Calculated properties

Q: What does LAK give for RbCsBr2F12 [R-3m, #166] (remark: doubtful: it includes the strain energy of another functional's geometry)?
A: The energy relative to the composition-weighted average of CsBrF6 and RbBrF6 in their R-3m forms is 2.137 meV per atom.